P4/nmm SnO(001) on Ia-3 Lu2O3(100) was studied in r2SCAN+rVV10 with HSE06 band edges, where its valence offset (film less substrate) equals 2.29 eV and its conduction offset (film less substrate) equals -3.19 eV. Within r2SCAN+rVV10 with HSE06 band edges, the CdSnP$_{2}$(110) [I-42d]/BaSnO$_{3}$(110) [Pm-3m] heterointerface is found to have a valence offset (film less substrate) of 2.43 eV and a conduction offset (film less substrate) of 1.05 eV. Within r2SCAN+rVV10 with HSE06 band edges, P-1 Te3SeO8(001) on P-3m1 HfS2(0001) is found to have a valence offset (film less substrate) of -0.0160 eV and a conduction offset (film less substrate) of 2.05 eV. the BaO(100) [Fm-3m]/Ge(100) [Fd-3m] heterointerface was studied in r2SCAN+rVV10 with HSE06 band edges, where its valence offset (film less substrate) equals -3.29 eV and its conduction offset (film less substrate) equals -0.731 eV. Within r2SCAN+rVV10 with HSE06 band edges, P41212 TeO2(110) on Pm-3m Ca3BiN(110) is found to have a valence offset (film less substrate) of -2.36 eV and a conduction offset (film less substrate) of 1.06 eV. Within r2SCAN+rVV10 with HSE06 band edges, the Cu$_{3}$TaTe$_{4}$(100) [P-43m]/GaAs(110) [F-43m] heterointerface is found to have a valence offset (film less substrate) of 0.635 eV and a conduction offset (film less substrate) of 0.962 eV. the Mg$_{2}$Ge(111) [Fm-3m]/YOF(0001) [R-3m] heterointerface was studied in r2SCAN+rVV10 with HSE06 band edges, where its valence offset (film less substrate) equals 5.63 eV and its conduction offset (film less substrate) equals -0.604 eV. Within r2SCAN+rVV10 with HSE06 band edges, the Bi$_{2}$TeO$_{5}$(100) [Aem2]/Ga$_{2}$AsP(001) [P-4m2] [zincblende (100)] heterointerface is found to have a valence offset (film less substrate) of -2.25 eV and a conduction offset (film less substrate) of -0.925 eV.